native cobalt oxide, modelled as wurtzite CoO(0001) with 5.7 bridging OH/nm², reaction O-H* + Si(nPr)(OMe)3 → O-Si(nPr)(OMe)2* + MeOH (Si(nPr)(OMe)3 = trimethoxy(propyl)silane), 1.40 nm² surface unit cell by r2SCAN+rVV10 (remark: not checked against measurements) => ΔE, separated reactants → adsorbed products -1.65 eV, reaction energy from the separated reactants to the separated products -0.90 eV, desorption energy E_des of the gas-phase product 0.75 eV
bare W(110), reaction [C4H9S]* + Hf(MeCp)2Me2 → Me* + [C4H9S]Hf(MeCp)2Me (Hf(MeCp)2Me2 = dimethylbis(methylcyclopentadienyl)hafnium) at a full inhibitor layer of butanethiol (bound by BuSH → C4H9S* + ½ H2; 6.1 per nm²), 1.48 nm² cell by optB88-vdW//r2SCAN+rVV10 (remark: not checked against measurements; a structure isn't fully relaxed; an inhibitor lifts off the surface, over an unknown barrier; from a constrained structure, not a true saddle) => E_TS − E(separated reactants) 4.35 eV, activation barrier relative to the adsorbed state 5.03 eV
clean copper (100) surface, HfCl4 adsorbed on a full inhibitor layer of butanethiol (bound by BuSH → C4H9S* + ½ H2; 5.9 per nm²), 1.01 nm² surface unit cell by transition-state theory on optB88-vdW//r2SCAN+rVV10 (remark: not checked against measurements; with estimated vibrations) => log10 k_des (k_des in s⁻¹) for desorption of the intact molecule at 150 °C 12.4
hydroxylated hexagonal La2O3(0001), with 10.0 OH per nm², reaction [C6H6N]* + HfCl4 → Cl* + [C6H6N]HfCl3 at a full inhibitor layer of aniline (bound by aniline + OH* → C6H6N* + H2O; 3.3 per nm²), 1.20 nm² cell by r2SCAN+rVV10 (remark: not checked against measurements; in the adsorbed product the ligand only bridges to the surface; other bonds change too; the slab has a lower form; the surface has many forms, and lower ones may exist) => ΔE, separated reactants → adsorbed products -1.23 eV
amorphous Ta2O5 with 4.7 OH/nm², H2O adsorbed on a full inhibitor layer of ethanol (bound by EtOH + OH* → C2H5O* + H2O; 4.7 per nm²), 1.27 nm² surface unit cell by r2SCAN+rVV10 (remark: one patch of a glass that a learned potential made; the slab has a lower form) => minimum interatomic distance between O of the adsorbed molecule and Ta of the substrate surface 2.40 Å, minimum interatomic distance between H of the adsorbed molecule and O of the substrate surface 1.98 Å, Bader net charge of the adsorbate 0.03 e
amorphous Si3N4 with 4.3 NH2 and 4.3 NH per nm², tricarbonyl(trimethylenemethane)ruthenium adsorbed on a full inhibitor layer of pinacolborane (bound by HBpin + H* → BC6H12O2* + H2; 1.7 per nm²), less one molecule per cell,, 1.16 nm² cell, gas at 10 Pa by transition-state theory on HSE06-D3(BJ)//r2SCAN+rVV10 (remark: not checked against measurements; one patch of a glass that a learned potential made; the slab has a lower form; with estimated vibrations) => log10(equilibrium coverage) of the molecularly adsorbed species at 250 °C, as a fraction of sites and with reactions neglected -6.0
disordered RuO2 layer on Ru(0001), with 3.8 OH per nm² (a model of ruthenium's native oxide), MoO2Br2 adsorbed, 1.57 nm² cell by optB88-vdW//r2SCAN+rVV10 (remark: not checked against measurements; includes a change of the surface's moments; its electronic state is in doubt; one patch of a glass that a learned potential made; the adsorbed molecule has a nearly broken bond) => adsorption energy for molecular (undissociated) adsorption, negative if favorable -1.98 eV
amorphous HfO2 bearing 6.7 fluorine atoms per square nanometer, reaction [C4H9S]* + Ru(tmm)(CO)3 → [C4H9S]Ru(tmm)(CO)2* + CO (Ru(tmm)(CO)3 = tricarbonyl(trimethylenemethane)ruthenium) at a full inhibitor layer of butanethiol (bound by BuSH + F* → C4H9S* + HF; 4.2 per nm²), less one molecule per cell,, 1.19 nm² surface unit cell by r2SCAN+rVV10 (remark: an unconfirmed saddle; one patch of a glass that a learned potential made; the slab has a lower form) => net Bader charge of the reacting S atom at the TS -0.64 e, net Bader charge of the reacting Ru atom at the TS 0.84 e, net Bader charge of the reacting C atom at the TS 1.13 e
amorphous InGaZnO4 with 6.9 OH/nm², reaction Hf(NEtMe)4 → Hf(NEtMe)3* + NEtMe* (Hf(NEtMe)4 = tetrakis(ethylmethylamido)hafnium), 2.33 nm² surface unit cell by r2SCAN+rVV10 (remark: one patch of a glass that a learned potential made; the slab has a lower form) => d_Hf-O (new bond, product state) 2.17 Å, d_N-Zn (new bond, product state) 2.13 Å
amorphous SiO2 with 4.1 OH/nm², tricarbonyl(trimethylenemethane)ruthenium adsorbed on a full inhibitor layer of octylphosphonic acid (bound by OctPO3H2 + OH* → PC8H18O3* + H2O; 4.1 per nm²), less one molecule per cell,, 1.45 nm² surface unit cell, gas-phase pressure of 10 Pa by transition-state theory on r2SCAN+rVV10 (remark: not checked against measurements; one patch of a glass that a learned potential made; the reference layer relaxed to a lower form; the slab has a lower form; with estimated vibrations) => log10(equilibrium coverage) of the molecularly adsorbed species at 250 °C, as a fraction of sites and with reactions neglected -9.1
hydroxylated rutile SnO2 (110) slab with 4.7 terminal OH/nm² and 4.7 bridging OH/nm², reaction O-H* + HfCp(NMe2)3 → O-Hf(NMe2)3* + CpH (with further changes of bonds; HfCp(NMe2)3 = (cyclopentadienyl)tris(dimethylamido)hafnium), 1.29 nm² surface unit cell by optB88-vdW//r2SCAN+rVV10 (remark: not checked against measurements; other bonds change too; sensitive to the slab's thickness) => reaction energy from the separated reactants to the separated products -1.77 eV
H-covered Ru(0001) (1 ML, fcc sites), reaction Hf(NMe2)4 → C8H23HfN4* + H* (by C-H scission; Hf(NMe2)4 = tetrakis(dimethylamido)hafnium), 1.01 nm² surface unit cell, gas-phase pressure of 10 Pa by transition-state theory on r2SCAN+rVV10 (remark: this method missed its lab check on sticking probabilities; another reaction may be faster; from a constrained structure, not a true saddle; with estimated vibrations) => Arrhenius activation energy for reaction from the adsorbed state (250 °C) 1.11 eV, log10 of the first-order pre-exponential factor for reaction of the adsorbed species in s⁻¹ at 250 °C 13.9, common logarithm of the forward reaction rate coefficient (per second, from the adsorbed state) at 250 °C 3.2, decadic logarithm of the reverse reaction rate constant, k in s⁻¹, at 250 °C 11.7, base-10 logarithm of the reactive sticking coefficient, 250 °C -6.7